Computed values

According to DFT (r2SCAN), manganese diffusing interstitially in HZO (HfZrO<sub>4</sub>) (Pc) (an ordered alloy, path: the lowest for long-range travel along one line, charge 0) (remark: a change of spin could lower the barrier; a rival form or path lies close; the supercell may bias an open shell's anisotropy; not checked against measurements) has a ∂E<sub>m</sub>/∂ε<sub>biax</sub> in the (001) plane, tensile strain positive of -150 meV/% and a strain derivative of the migration barrier for uniaxial stress along [100] (tensile strain positive) of -49 meV/%.
According to DFT (LDA), Pca2_1 ZrO<sub>2</sub>:(Al,Gd) with 3.12% Al and 3.12% Gd on the cation sublattice and 1.56% charge-compensating V_O on the O sublattice (stress-free, one quasi-random Zr30AlGdO63 cell, lowest unconstrained path found for polarization reversal in 32 formula units) (remark: not checked against measurements) has an energy barrier for polarization reversal of 10.5 meV per formula unit.